DFT results

* W-substitutional Zr in freestanding ML 2H-WS2: HSE06 (remark: a lower bound, as the guest's own compounds aren't counted; not checked against measurements) defect formation energy in the neutral charge state, W-rich limit, hcp Zr reference -0.39 eV, defect formation energy in the neutral charge state, S-rich limit, hcp Zr reference -3.13 eV
* Al(hfac)Cl adsorbed on Al-terminated θ-CuAl2(001), hfac: hexafluoroacetylacetonate: optB88-vdW//rev-vdW-DF2 (remark: the same calculation in rev-vdW-DF2 missed its lab check) formation energy (against Al(s), HCl(g), H2O(g), CH4(g), HF(g) and H2(g)) 3.93 eV
* gas-phase electron-impact dissociative ionization e + TiCl2(NH2)2 → TiCl2(NH2)⁺ + NH2 + 2e: PBE0-D3(BJ)//ωB97X-D3(BJ) (remark: not checked against measurements) minimum energy thermochemically required for the reaction at 0 K 11.42 eV
* ligand redistribution Ni(CH2CHCH2)2(g) + Zn(C2H5)2(g) → Ni(CH2CHCH2)(C2H5)(g) + Zn(CH2CHCH2)(C2H5)(g): ωB97M-V//ωB97X-D3(BJ) (remark: not checked against measurements; the saddle lies below the separated products) singlet TS enthalpy relative to isolated reactants (T = 298 K) 12.1 kJ mol⁻¹
* oxygen vacancy near the a-Al2O3/a-In3GaZn2O8 interface, 3.9 Å from interface 1 in a-In3GaZn2O8, coordinated by 1 Ga, 2 In and 1 Zn: HSE06 (remark: one site in one model; one charge is only metastable; the defect moves or rebonds away from this site; not converged with the cell's size; a charge may be bound only by the small cell; a lower structure may be missing; this method missed its lab check) Fermi level above the amorphous In3GaZn2O8 VBM at which charge states +2 and +1 have equal formation energy 3.56 eV, energy from the +2/+1 transition level up to the amorphous In3GaZn2O8 CBM -1.29 eV, Fermi level above the amorphous Al2O3 VBM at which charge states +2 and +1 have equal formation energy 3.41 eV, energy from the +2/+1 transition level up to the amorphous Al2O3 CBM 2.03 eV
* α-cristobalite SiO2(101) with 4.9 single silanols per nm², etch step (*O)2ZrF2 + HF(g) → (*O)ZrF3···*OH (HF adding across the Zr-O back bond; once the site has reacted with 1 HF; Zr in place of the reacting Si atom; the site also has a dative bond to *OH), 1.63 nm² cell: ωB97M-V//r²SCAN+rVV10 (remark: r2SCAN+rVV10 missed its lab check on barriers) reaction barrier with respect to the adsorbed reactant 0.25 eV, transition-state energy relative to the separated reactants -0.36 eV, activation energy of the reverse reaction 0.37 eV
* Ni/GaSe monolayer with one upper-face Se monovacancy (one Ni atom, no substrate), binding site reached from above, in-plane periodic sheet, 63 atoms per cell excluding the adatom: HSE06+rVV10 on r²SCAN+rVV10 geometries HOMO energy relative to the vacuum level on the atom's side -6.21 eV, LUMO energy relative to the vacuum level on the atom's side -3.66 eV
* the reaction CH2C* → CH2* + C* on Ru(10-11): optB88-vdW//rev-vdW-DF2 (remark: not checked against measurements) energy change of the surface reaction, each species adsorbed on its own -0.31 eV
* aniline adsorbed on amorphous Al2O3 with 7.2 OH per nm², undissociated, 0.90 molecules/nm²: r²SCAN+rVV10 (remark: one small patch, and a learned potential made the glass; the surface is metastable, as it has a lower form) slab deformation energy 0.40 eV, E_def(adsorbate) 0.06 eV, interaction energy of adsorbate and substrate frozen in their adsorbed geometries -1.90 eV, dispersion component of the adsorption energy from the nonlocal correlation functional -0.40 eV
* F/Si(100)-(2×1) with F-Si-Si-F dimers, etch step Cl2(g) → Cl (on a further Si) + Cl (on a further Si), with the surface's Si-Si parted (the first reaction of Cl2 near the Si-Si back bond of (*Si)SiF3; once the site has reacted with 2 F2), periodic slab with a lateral area of 1.18 nm²: r²SCAN+rVV10 (remark: its k-points omit Γ, so the gap may be too wide) highest occupied level of the slab relative to the vacuum level before reaction -6.89 eV, vacuum-aligned LUMO level of the starting slab -5.26 eV
* the gas-phase protolysis BCl3 + CH3CH(CH3)OH → BCl2OCH(CH3)2 + HCl: PBE0-D3(BJ)//ωB97X-D3(BJ) enthalpy change of the reaction at 298 K -66.1 kJ mol⁻¹
* InGaZnO4 quenched into the amorphous state at 270 K ps⁻¹, 10 O atoms (those within 4 Å of the defect) at interstitial H (charge -1; as H on metal; nearest metals Zn at 1.7 Å, Zn at 1.7 Å, Zn at 2.4 Å, Zn at 2.5 Å and Zn at 3.0 Å): r²SCAN (remark: not checked against measurements; a learned potential made the glass; usually not the lowest form at this charge; without the cell's charged background, about 0.2 eV higher per unit of positive charge) average O 1s XPS binding-energy shift (initial-state approximation, referenced to the same atoms without the defect) -0.38 eV